DFT results

r²SCAN+rVV10 run on CaNi [No. 194] finished: unscreened plasma energy of free electrons = 3.72 eV, least unscreened plasma energy over polarisations = 3.55 eV, lowest plasmon = 8.73 eV, plasmonic quality −ε1/ε2 at 633 nm = 0.09, sunlight absorbed by an opaque piece = 45 %, daylight through a 10 nm film = 37 %
r2SCAN run on Bi6SbO12 [R-3] finished: unscreened plasma energy of free electrons = 1.32 eV, least unscreened plasma energy over polarisations = 1.17 eV, lowest plasmon = 0.71 eV, width of clear window above plasmon = 0.48 eV, sunlight absorbed by an opaque piece = 83 %, daylight through a 10 nm film = 88 %
r2SCAN run on ZrCo2B2 [No. 139] finished: unscreened plasma energy of free electrons = 5.81 eV, least unscreened plasma energy over polarisations = 4.69 eV, lowest plasmon = 19.69 eV, plasmonic quality −ε1/ε2 at 633 nm = 0.06, sunlight absorbed by an opaque piece = 41 %, daylight through a 10 nm film = 23 %
r2SCAN run on CaY5Au6 [No. 65] finished: unscreened plasma energy of free electrons = 4.79 eV, least unscreened plasma energy over polarisations = 4.52 eV, lowest plasmon = 11.09 eV, plasmonic quality −ε1/ε2 at 633 nm = 0.79, sunlight absorbed by an opaque piece = 36 %, daylight through a 10 nm film = 56 %
r2SCAN run on Ir2CuInB [No. 123] finished: unscreened plasma energy of free electrons = 4.62 eV, least unscreened plasma energy over polarisations = 3.79 eV, lowest plasmon = 10.02 eV, sunlight absorbed by an opaque piece = 53 %, daylight through a 10 nm film = 31 %, width of hyperbolic range = 0.16 eV
r2SCAN run on orthorhombic W2C finished: unscreened plasma energy of free electrons = 5.01 eV, least unscreened plasma energy over polarisations = 4.34 eV, plasmonic quality −ε1/ε2 at 633 nm = 0.18, sunlight absorbed by an opaque piece = 37 %, daylight through a 10 nm film = 25 %, width of hyperbolic range = 0.00 eV
r2SCAN run on Sc2Si3 [No. 43] finished: unscreened plasma energy of free electrons = 2.98 eV, least unscreened plasma energy over polarisations = 2.48 eV, lowest plasmon = 17.26 eV, sunlight absorbed by an opaque piece = 41 %, daylight through a 10 nm film = 18 %, width of hyperbolic range = 0.00 eV
r2SCAN run on Ba4Pd2Pt [No. 122] finished: unscreened plasma energy of free electrons = 1.90 eV, lowest plasmon = 7.08 eV, plasmonic quality −ε1/ε2 at 633 nm = 0.02, sunlight absorbed by an opaque piece = 56 %, daylight through a 10 nm film = 45 %, width of hyperbolic range = 0.00 eV
r2SCAN run on BaRhInSn [R3m] finished: unscreened plasma energy of free electrons = 4.28 eV, least unscreened plasma energy over polarisations = 3.52 eV, lowest plasmon = 10.74 eV, plasmonic quality −ε1/ε2 at 633 nm = 0.26, sunlight absorbed by an opaque piece = 48 %, daylight through a 10 nm film = 45 %
r2SCAN run on BaPdZn3 [No. 63] finished: unscreened plasma energy of free electrons = 3.78 eV, least unscreened plasma energy over polarisations = 2.99 eV, lowest plasmon = 10.20 eV, plasmonic quality −ε1/ε2 at 633 nm = 0.47, sunlight absorbed by an opaque piece = 36 %, daylight through a 10 nm film = 27 %
r2SCAN run on TiTaCr [Imma] finished: unscreened plasma energy of free electrons = 3.46 eV, least unscreened plasma energy over polarisations = 2.82 eV, lowest plasmon = 10.32 eV, plasmonic quality −ε1/ε2 at 633 nm = 0.12, sunlight absorbed by an opaque piece = 39 %, daylight through a 10 nm film = 16 %
r2SCAN run on Sc2Zr3Rh2 [C2/m] finished: unscreened plasma energy of free electrons = 2.73 eV, least unscreened plasma energy over polarisations = 2.23 eV, lowest plasmon = 13.30 eV, plasmonic quality −ε1/ε2 at 633 nm = 0.06, sunlight absorbed by an opaque piece = 41 %, daylight through a 10 nm film = 23 %
r2SCAN run on V6CrSn [No. 200] finished: unscreened plasma energy of free electrons = 2.64 eV, lowest plasmon = 20.07 eV, plasmonic quality −ε1/ε2 at 633 nm = 0.14, sunlight absorbed by an opaque piece = 36 %, daylight through a 10 nm film = 15 %, mean interband ε2 from 800 to 2500 nm = 62
r2SCAN run on Sc4BiSe2 [No. 63] finished: unscreened plasma energy of free electrons = 2.02 eV, least unscreened plasma energy over polarisations = 1.61 eV, lowest plasmon = 16.77 eV, plasmonic quality −ε1/ε2 at 633 nm = 0.08, sunlight absorbed by an opaque piece = 52 %, daylight through a 10 nm film = 43 %
r2SCAN run on Sr2Ru3B5 [No. 5] finished: unscreened plasma energy of free electrons = 2.57 eV, least unscreened plasma energy over polarisations = 1.80 eV, lowest plasmon = 16.19 eV, sunlight absorbed by an opaque piece = 56 %, daylight through a 10 nm film = 32 %, width of hyperbolic range = 0.00 eV
r2SCAN run on NiAl2Si [No. 164] finished: unscreened plasma energy of free electrons = 6.53 eV, least unscreened plasma energy over polarisations = 6.06 eV, lowest plasmon = 17.45 eV, plasmonic quality −ε1/ε2 at 633 nm = 0.23, sunlight absorbed by an opaque piece = 38 %, daylight through a 10 nm film = 26 %
r2SCAN run on ScPt9In2 [No. 123] finished: unscreened plasma energy of free electrons = 4.06 eV, least unscreened plasma energy over polarisations = 3.55 eV, lowest plasmon = 23.13 eV, sunlight absorbed by an opaque piece = 39 %, daylight through a 10 nm film = 12 %, width of hyperbolic range = 0.00 eV
r2SCAN run on ZrTaC [Pmmn] finished: unscreened plasma energy of free electrons = 3.93 eV, least unscreened plasma energy over polarisations = 2.46 eV, lowest plasmon = 18.84 eV, sunlight absorbed by an opaque piece = 46 %, daylight through a 10 nm film = 25 %, width of hyperbolic range = 0.00 eV
r2SCAN run on Hf4RuIr3 [No. 139] finished: unscreened plasma energy of free electrons = 4.13 eV, least unscreened plasma energy over polarisations = 3.88 eV, lowest plasmon = 15.79 eV, sunlight absorbed by an opaque piece = 42 %, daylight through a 10 nm film = 30 %, width of hyperbolic range = 0.00 eV
r2SCAN run on Rh5ZnGa6 [No. 71] finished: unscreened plasma energy of free electrons = 4.63 eV, least unscreened plasma energy over polarisations = 3.14 eV, lowest plasmon = 16.88 eV, sunlight absorbed by an opaque piece = 45 %, daylight through a 10 nm film = 30 %, width of hyperbolic range = 0.00 eV
r2SCAN run on Sc5Ru6Al [Immm] finished: unscreened plasma energy of free electrons = 4.63 eV, least unscreened plasma energy over polarisations = 3.63 eV, lowest plasmon = 11.71 eV, plasmonic quality −ε1/ε2 at 633 nm = 0.16, sunlight absorbed by an opaque piece = 38 %, daylight through a 10 nm film = 45 %
r2SCAN run on Y2Rh3IrGa4 [P-4m2] finished: unscreened plasma energy of free electrons = 4.21 eV, least unscreened plasma energy over polarisations = 3.39 eV, lowest plasmon = 13.84 eV, plasmonic quality −ε1/ε2 at 633 nm = 0.19, sunlight absorbed by an opaque piece = 39 %, daylight through a 10 nm film = 26 %
r2SCAN run on Ti6Si2S [No. 189] finished: unscreened plasma energy of free electrons = 1.87 eV, least unscreened plasma energy over polarisations = 1.76 eV, lowest plasmon = 8.63 eV, plasmonic quality −ε1/ε2 at 633 nm = 0.33, sunlight absorbed by an opaque piece = 41 %, daylight through a 10 nm film = 29 %
r2SCAN run on Ca3AlSi3 [No. 12] finished: unscreened plasma energy of free electrons = 1.62 eV, least unscreened plasma energy over polarisations = 1.30 eV, lowest plasmon = 13.88 eV, sunlight absorbed by an opaque piece = 54 %, daylight through a 10 nm film = 27 %, width of hyperbolic range = 0.00 eV